Simulation summary

We ran PET-MAD-S 1.6 (machine-learned potential) on Nb₂W₅ [R3̄m, No. 166] (biaxial ε∥ = +0.5%, (0001) plane) and found that its cell volume per atom is 17 Å³ per atom. We ran PBEsol on Mg2Zn3Al [R-3m] (+1.6% biaxial strain in the (0001) plane) and found that its cell volume per atom is 17 Å³ per atom. When Sr2SSe [P4/mmm] (-1.5% biaxial strain in the (110) plane) is calculated with r2SCAN, the cell volume per atom is 29 Å³ per atom. When Ge₇Pb₃Si₄ [R3m, No. 160] is calculated with PBEsol, the cell volume per atom is 25 Å³ per atom. We ran MACE-MPA-0 (machine-learned potential) on In₂N₄ScY [C2/m, No. 12] (biaxial ε∥ = +2.4%, (001) plane) and found that its cell volume per atom is 13 Å³ per atom. When N₆Sr [Fddd, No. 70] is calculated with PBEsol, the cell volume per atom is 15 Å³ per atom. We ran PET-OMAD-S (machine-learned potential) on CrTi₂ [Cmcm, No. 63] (under 2 GPa pressure) and found that its cell volume per atom is 14 Å³ per atom. When Al₃As₂P [Imm2, No. 44] (biaxial ε∥ = +3%, (001) plane) is calculated with PET-OMat-S (machine-learned potential), the cell volume per atom is 23 Å³ per atom.